Computed values

[HSE] BSe (space group #166): computed minimum direct energy gap = 3.92 eV, computed band gap with SOC = 2.61 eV
[HSE] Cs2Mn3S4 (space group #72): computed minimum direct energy gap = 3.55 eV
[HSE] Ga2BiP (space group #122): computed minimum direct energy gap = 0.44 eV, computed band gap with SOC = 0.15 eV
[HSE] LaAuO2 (space group P63/mmc): computed minimum direct energy gap = 3.87 eV, computed band gap with SOC = 3.49 eV, density = 7.90 g/cm^3, formation energy ΔE_cp relative to the most competing phases = 25 meV/atom
[r2SCAN+U] γ-Fe2SiO4: computed minimum direct energy gap = 2.70 eV
[HSE] InSe (space group I4/mmm): computed minimum direct energy gap = 1.37 eV, computed band gap with SOC = 0.13 eV [experiment: InSe (layered): smallest direct gap = 1.42 eV (optical); InSe (phase not stated): band gap = 1.3 eV (298 K, direct, bulk)]
[HSE] α-PbO2-type GeO2: computed minimum direct energy gap = 3.98 eV [experiment: GeO2 (rutile, P42/mnm): optical gap = 5.35 eV (direct-allowed transition)]
[HSE] BaW2O6 (space group #12): computed minimum direct energy gap = 2.60 eV, density = 7.35 g/cm^3, formation energy ΔE_cp relative to the most competing phases = 56 meV/atom
[HSE] In2S5 (space group #12): computed minimum direct energy gap = 2.04 eV, computed band gap with SOC = 1.79 eV
[HSE] SrPbCdO4 (space group #10): computed minimum direct energy gap = 2.36 eV, computed band gap with SOC = 2.14 eV, density = 7.76 g/cm^3, formation energy ΔE_cp relative to the most competing phases = 18 meV/atom
[HSE] AgHC2O2 (space group #14): computed minimum direct energy gap = 2.95 eV, computed band gap with SOC = 2.82 eV
[HSE] Na3Ni2SbO6 (space group C2/m): computed minimum direct energy gap = 4.19 eV
[HSE] BaMgO2 (space group #152): computed minimum direct energy gap = 4.88 eV, computed band gap with SOC = 4.75 eV, density = 4.76 g/cm^3, formation energy ΔE_cp relative to the most competing phases = 43 meV/atom
[HSE] PbMgI4 (space group #10): computed minimum direct energy gap = 3.72 eV
[HSE] orthorhombic CaZrO3 (space group Pnma): computed minimum direct energy gap = 5.66 eV, computed band gap with SOC = 5.65 eV
[HSE] Y2HfO5 (space group #63): computed minimum direct energy gap = 5.94 eV
[HSE] Sr2ScTaO6 (space group #14): computed minimum direct energy gap = 5.16 eV, computed band gap with SOC = 5.06 eV
[HSE] AgZn2GaO4 (space group #31): computed minimum direct energy gap = 2.04 eV
[HSE] Ba2ZnUO6 (space group Fm-3m): computed minimum direct energy gap = 3.62 eV
[HSE] Rb7O3F (space group #63): computed minimum direct energy gap = 2.34 eV
[r²SCAN] Nd2Si2O7 (space group #14) (remark: 4f levels left out): computed minimum direct energy gap = 5.23 eV
[HSE] In2TeS2 (space group #9): computed minimum direct energy gap = 1.94 eV, computed band gap with SOC = 1.84 eV
[HSE] Sr2Al2O5 (space group #46): computed minimum direct energy gap = 4.57 eV
[HSE] TlSrCl3 (space group #63): computed minimum direct energy gap = 5.14 eV